Pt5NiPd4 (#123), at the lattice parameters of Pt5NiCu4; PBEsol; mean distance to the nearest neighbour: 2.605 Å; mean distance from the Pd site to its 12 nearest neighbours: 2.678 Å
Au6CdSb (Pmm2); PBEsol; bulk modulus: 136 GPa
Pt2Pb3Se3Te2 (#166); PET-OMat-S (machine-learned potential); elastic constant C44: 37.36 GPa; Poisson's ratio (Hill average): 0.321; longitudinal speed of sound in a polycrystal: 3.119 km/s; transverse speed of sound in a polycrystal: 1.603 km/s; elastic Debye temperature: 180.1 K
CaCoGe (C2/m), at 6 GPa; r²SCAN; bulk modulus: 73 GPa
KSbF6 (#148); HSE06; lowest optical phonon at the zone centre (negative if imaginary): 40.72 cm⁻¹
Ag12In3Bi (#229), uniaxial [001] strain of -2.4%; BLYP (remark: doubtful: the k-mesh, or the interpolation on it, may be too coarse); density of states within about 0.4 eV of the Fermi level: 0.308 states/eV per atom
GaAlP2 (R3m), on the lattice of GaAlAs2; r²SCAN; electron effective mass: 0.13 electron masses
Hf3Zr3CoSb2 (#189); PET-OMat-S (machine-learned potential); shear modulus (Hill average): 58.97 GPa; Young's modulus (Hill average): 151.1 GPa; elastic constant C11: 189.9 GPa; elastic constant C12: 72.10 GPa; elastic constant C13: 87.68 GPa; elastic constant C33: 162.1 GPa